1. the reaction O2* → 2 O* on Ir(211) precovered with 1.6 hfac per nm², 1.82 nm² cell, hfac: hexafluoroacetylacetonate: rev-vdW-DF2 (remark: this method missed its lab check on clean surfaces' barriers) activation barrier from the adsorbed reactant 0.01 eV, reverse activation barrier from the separately adsorbed products 2.02 eV
2. Al(CH3CH(CH2)CH3)Cl* decomposition to AlCl* and CH3CH(CH2)CH3* on the Al termination of Ni2Al3(10-11): rev-vdW-DF2 (remark: this method missed its lab check; the barrier may be too low, as DFT didn't follow the whole path) activation barrier from the adsorbed reactant 0.43 eV
3. reaction Al(CH3CH(CH2)CH3)(CH3O)* → Al(CH3CH(CH2)CH3)* + CH3O* on Al-terminated D023-ZrAl3(110): optB88-vdW//rev-vdW-DF2 (remark: the same calculation in rev-vdW-DF2 missed its lab check) activation barrier from the adsorbed reactant 0.65 eV
4. reaction Ru(EtCp)2* → Ru(cyclo[C(CH2CH3)CCHCHCH])(EtCp)* + H* on Ru(10-15) precovered with 5.9 NH per nm², in-plane cell area 1.69 nm²: RPBE//rev-vdW-DF2 (remark: the layer rearranges into a higher form than its reference, and a lower one may exist; an adsorbate's ring lies on the surface, and has nearly left its metal; an adsorbed state may be short-lived; the search may have missed a lower arrangement of the layer; the barrier may be too low, as DFT didn't follow the whole path; the reactant is unbound in this method, so this means little) activation barrier from the adsorbed reactant 0.69 eV